| formula | symmetry | system | functional | remark | computed E_gap [eV] | experiment |
|---|---|---|---|---|---|---|
| stannic sulfide (SnS2) | - | 2D sheet, uniaxial Δa/a0 = +0.8%, with a the shortest lattice vector | HSE06@PBE | - | 2.3 | - |
| diantimony triselenide (Sb2Se3) | Immm | - | DFT (PBE) | - | 0.0 | Sb2Se3 (Pnma): band gap 1.16 eV (indirect, optical absorption threshold) |
| CSi2O6 | C2 | - | r2SCAN meta-GGA | - | 7.1 | - |
| MgSnO2 | P4mm | - | DFT (PBEsol) | - | 1.4 | - |
| lead scandium tantalum oxide (Pb2ScTaO6) | P4/mmm | - | DFT (PBE) | - | 2.1 | - |
| BaSrScNbO6 | P4/nmm | -2.4% uniaxial strain along [110] | DFT (PBE) | - | 0.7 | - |
| Pb4TeSe3 | Pm-3m | -2.4% uniaxial strain along [111] | DFT (PBE) | doubtful: so small a gap may close between the k-points | 0.0 | - |
| GaS | - | sheet | SCAN | - | 2.9 | - |
| Mg2ZnO3 | P-3m1 | biaxially strained by +1% in the (0001) plane | PBE+D3(BJ) | - | 3.1 | - |
| lanthanum titanium trioxide (LaTiO3) | P3m1 | lattice fixed to that of LaLuO3 | revPBE | - | 0.0 | unstrained LaTiO3 (perovskite): band gap 0.2 eV (Mott insulator) |
| CrTaC2 | P4/mmm | - | revPBE | - | 0.0 | - |
| Ba3ZrTi2O9 | P4mm | - | TPSS | - | 2.1 | - |